Within harmonic transition-state theory on r²SCAN+rVV10//rev-vdW-DF2, the dissociation of adsorbed PO into adsorbed O and P on Si-terminated CoSi2(111) (remark: the same calculation in rev-vdW-DF2 missed its lab check on barriers) is found to have a lg(k_fwd/s⁻¹) at 200 °C of 3.3, a lg(k_fwd/s⁻¹) at 300 °C of 5.0, a lg(k_fwd/s⁻¹) at 400 °C of 6.2 and a base-10 logarithm of the per-site reverse rate constant in s⁻¹ at 300 °C and unit coverages of 9.5. The reaction HfCp(NMe2)3 → Hf(C5H5)(NMe2)2* + NMe2* (HfCp(NMe2)3 = (cyclopentadienyl)tris(dimethylamido)hafnium) at a full inhibitor layer of methanesulfonic acid (bound by MeSO3H → CH3SO3* + ½ H2; 5.7 per nm²) on clean (0001) surface of ruthenium (A = 1.57 nm² per cell) was studied in optB88-vdW//r²SCAN+rVV10 (remark: not checked against measurements; a structure isn't fully relaxed; an inhibitor lifts off the surface, over an unknown barrier; from a constrained structure, not a true saddle; includes a rearrangement of the surface; its electronic state is in doubt; the inhibitors move aside, over an unknown barrier), where its transition-state energy referenced to the reactants at infinite separation equals 3.31 eV, its activation energy E_a referenced to the adsorbed state equals 4.22 eV and its change in transition-state energy due to the inhibitor (inhibited − uninhibited, most favorable site on each) equals 5.01 eV. Al(CH3)2* + ScI3* -> Al(CH3)2I* + ScI2* on Al/Sc-terminated Al3Sc (111) was studied in harmonic transition-state theory on optB88-vdW//rev-vdW-DF2 (remark: the same calculation in rev-vdW-DF2 missed its lab check on barriers; the saddle is only one stage's, and another may be higher; the barrier may be too low, as DFT didn't follow the whole path; DFT didn't follow the whole path), where its 200 °C forward rate constant per site at unit coverages, log10(k/s⁻¹) equals 2.7, its 300 °C forward rate constant per site at unit coverages, log10(k/s⁻¹) equals 4.6, its 400 °C forward rate constant per site at unit coverages, log10(k/s⁻¹) equals 6.0 and its base-10 logarithm of the per-site reverse rate constant in s⁻¹ at 300 °C and unit coverages equals 13.1. Within rev-vdW-DF2, WCl5* + B* -> WCl4* + BCl* on W (110) (remark: this method missed its lab check; the barrier may be far too high, as the path may not begin at the reactant's lowest pose; only an estimate, as no saddle converged) is found to have a reaction barrier referenced to the separately adsorbed reactants of 0.50 eV.